monoclinic As1 Cd2 Sb1 Sr1 (space group P2$_{1}$/m) by r2SCAN+rVV10 → mass per unit volume 6.09 g cm⁻³, E$_{hull}$ (compound itself excluded from the hull) 12 meV per atom, atomization energy per atom 2.79 eV per atom
triclinic Hg3 Rb2 Se4 (space group P-1) by r2SCAN+rVV10 → mass per unit volume 6.65 g cm⁻³, E$_{hull}$ (compound itself excluded from the hull) 12 meV per atom, atomization energy per atom 2.34 eV per atom
rock-salt lutetium monotelluride by r2SCAN+rVV10, for the best-conducting or the mean polarisation → lowest plasmon resonance energy (max-conductivity or avg. polarization) 2.66 eV
tetragonal C1 Ir1 Th1 (space group P4$_{2}$/mmc) by phonons alone in r2SCAN, at 300 K → mean free path of conduction electrons at room temperature with the r2SCAN meta-GGA 9.7 nm
tetragonal Cu1 Hg2 Pd1 Tm4 (space group P4/mmm) by a learned potential, Reuss's bound at 300 K, on a structure that the potential relaxed and DFT didn't → MLIP-predicted bulk modulus (Reuss average) at room temperature 78.6 GPa
tetragonal Au2 Ra1 Si2 (space group I4/mmm) by DFT (r2SCAN) → computed band gap E$_{g}$ 0.00 eV
rhombohedral rhodium(III) sulfide (space group R-3c) by DFT (r2SCAN) → shear modulus 80 GPa, Young modulus 205 GPa
rhombohedral P1 Sc2 Sn1 (space group R-3m) by DFT (r2SCAN) → mass per unit volume 4.58 g cm⁻³, E$_{hull}$ (compound itself excluded from the hull) 31 meV per atom, atomization energy per atom 4.84 eV per atom, N(E$_{F}$) 0.36 per eV per atom
tetragonal ordered CdGe$_{0.5}$Si$_{0.5}$As$_{2}$ (space group I-4), temperature: 300, grain: 50 by Boltzmann equation in PET-MAD (on a structure that the potential relaxed and DFT didn't) → average lattice thermal conductivity at room temperature from the Boltzmann transport equation with a machine-learned potential 7.90 W/(m·K), lattice contribution to the thermal conductivity at room temperature, maximum over all directions (Boltzmann transport, machine-learnt potential) 7.90 W/(m·K), lowest directional lattice thermal conductivity at room temperature from the Boltzmann transport equation with a machine-learning interatomic potential 7.80 W/(m·K), ratio of maximum to minimum directional lattice thermal conductivity at room temperature from the Boltzmann transport equation with a machine learning interatomic potential 1.02, mean phonon thermal conductivity κ$_{ph}$ at room temperature for isotopically pure material (Boltzmann transport, machine-learned force field) 8.00 W/(m·K), phonon ⟨Γ/ω⟩ at room temperature (MLIP, BTE) 1.0 %
tetragonal Rb1 Sb2 Zn2 (space group I4/mmm) by DFT (r2SCAN) → computed band gap E$_{g}$ 0.00 eV
orthorhombic Cd1 Cr1 S2 (space group I2$_{1}$2$_{1}$2$_{1}$) by DFT (r2SCAN) → mass per unit volume 4.40 g cm⁻³, E$_{hull}$ (compound itself excluded from the hull) 165 meV per atom, atomization energy per atom 3.34 eV per atom
rhombohedral Ba1 Pt1 Se6 (space group R-3) by DFT (r2SCAN) → optical dielectric constant 11.46
WReP (space group Pnma) by DFT (r2SCAN) → computed band gap E$_{g}$ 0.00 eV
La2CF (space group P-3m1) by DFT (PBEsol) → 300 K nanowire resistivity for a square cross section 8 nm on a side 128.9 micro-ohm cm
monoclinic As1 Cd2 F1 O4 (space group C2/c) by DFT (r2SCAN) → magnetization M 0.00 μB/atom
orthorhombic Al1 C1 Y1 (space group Cmcm) by DFT (r2SCAN) → root mean square Fermi velocity 6.13 10⁵ m/s